Simulation summary

Within RPBE on r2SCAN geometries, dissolved Sn in RhAl (Pm-3m) (rich limits set by the pure elements or spontaneous vacancies, ignoring other compounds) (remark: the same calculation in r2SCAN missed its lab check; may not be converged with the cell's size; this route is in doubt) is found to have a Rh-rich equilibrium activation enthalpy of diffusion via V_Rh, with its most stable site as the zero of energy of 8.44 eV and a Q (V_Rh mechanism, equilibrium, Al-rich, from the most stable site) of 3.68 eV.